Calculated properties

* surface reaction MoO2Cl2(ads) + Al(ads) → MoO2Cl(ads) + AlCl(ads) on Mo(321) bearing 5.4 preadsorbed Al per nm², lateral cell area: 1.11 nm²: harmonic transition-state theory on RPBE//rev-vdW-DF2 (remark: it may split as it lands; may be too fast, as any rise to the separated fragments isn't counted) log10 of the forward rate constant in s⁻¹ at 200 °C, per site at unit coverages 8.9, log10 of the forward rate constant in s⁻¹ at 300 °C, per site at unit coverages 9.6, log10 of the forward rate constant in s⁻¹ at 400 °C, per site at unit coverages 10.1
* the reaction C2H5* + O* → C2H4* + OH* on Ir(100): harmonic transition-state theory on r2SCAN+rVV10//rev-vdW-DF2 (remark: the same calculation in rev-vdW-DF2 missed its lab check on barriers; a lower path, on which other bonds change too, may exist) log10 of the forward rate constant in s⁻¹ at 200 °C, per site at unit coverages 5.8, log10 of the forward rate constant in s⁻¹ at 300 °C, per site at unit coverages 6.8, log10 of the forward rate constant in s⁻¹ at 400 °C, per site at unit coverages 7.6, log10 k_b (s⁻¹ per site, unit coverages) at 300 °C 1.5
* the reaction CH3CH2I* → CH2CH2I* + H* on Ru(0001) precovered with 2.0 CH2CHCHCH2 per nm², 1.02 nm² cell: harmonic transition-state theory on rev-vdW-DF2 (remark: this method missed its lab check on clean surfaces' barriers; the saddle is mainly another motion than the bond's breaking; further bonds break past the saddle) log10 of the forward rate coefficient in s⁻¹ at 200 °C 11.1, log10 of the forward rate coefficient in s⁻¹ at 300 °C 11.4, log10 of the forward rate coefficient in s⁻¹ at 400 °C 11.5
* the reaction Rh(C2H4)2(acac)* → Rh(C2H4)(acac)* + C2H4* on Rh(111) precovered with 23.5 B per nm², 1.57 nm² cell, acac: acetylacetonate: harmonic transition-state theory on optB88-vdW//rev-vdW-DF2 (remark: the same calculation in rev-vdW-DF2 missed its lab check on clean surfaces' barriers; an adsorbed state may be short-lived; the layer has a lower arrangement that the search missed; the surface itself rearranges; the search may have missed a lower arrangement of the layer; may be too fast, as any rise to the separated fragments isn't counted) log10 of the forward rate coefficient in s⁻¹ at 200 °C 9.3, log10 of the forward rate coefficient in s⁻¹ at 300 °C 9.9, log10 of the forward rate coefficient in s⁻¹ at 400 °C 10.4
* reaction Mo(C6H6)2* → Mo(cyclo[CCHCHCHCHCH])(C6H6)* + H* on Si-terminated tetragonal MoSi2(112) precovered with 6.1 Cl per nm², lateral cell area: 1.65 nm²: harmonic transition-state theory on rev-vdW-DF2 (remark: this method missed its lab check on clean surfaces' barriers; the surface itself rearranges; includes a transfer of charge that depends on the cell, and is probably overstated; the layer rearranges into a higher form than its reference, and a lower one may exist; the search may have missed a lower arrangement of the layer; may include a further rebuilding of the surface; only an estimate, as no saddle converged; may be too fast, as any rise to the separated fragments isn't counted) log10 of the forward rate coefficient in s⁻¹ at 200 °C -2.1, log10 of the forward rate coefficient in s⁻¹ at 300 °C 0.2, log10 of the forward rate coefficient in s⁻¹ at 400 °C 1.9
* elimination of one CH3CH(CH2)CH3 ligand from surface-bound Al(CH3CH(CH2)CH3)2(ethylcyclopentadienyl), leaving Al(CH3CH(CH2)CH3)(ethylcyclopentadienyl)* and CH3CH(CH2)CH3* on the Al-terminated (100) face of NiAl: harmonic transition-state theory on optB88-vdW//rev-vdW-DF2 (remark: the same calculation in rev-vdW-DF2 missed its lab check on barriers; a bond is so stretched that an adsorbate may be little more than its pieces; an adsorbate's ring lies on the surface, and has nearly left its metal; no saddle was found on the path) log10 of the forward rate coefficient in s⁻¹ at 200 °C 12.6, log10 of the forward rate coefficient in s⁻¹ at 300 °C 12.8, log10 of the forward rate coefficient in s⁻¹ at 400 °C 12.9